Within r²SCAN, an In_Pd center in L10 AuPd (1 out of 16) is found to have a density of states within about 0.4 eV of the Fermi level of 0.514 states/eV per atom.
Cu(001) (5.4 Å thin film) was studied in DFT-LDA (remark: doubtful), where its density of states within about 0.2 eV of the Fermi level equals 0.347 states/eV per atom.
Within GGA-PBE, a Te_Cl center in NaCl-type CsCl (1 out of 16) is found to have a net spin moment of the cell of 1 μB.
Within revTPSS, an I_Se center (site 1 of 2) in 4Hb-TaSe₂ (1 out of 24) is found to have a density of states within about 0.4 eV of the Fermi level of 0.543 states/eV per atom.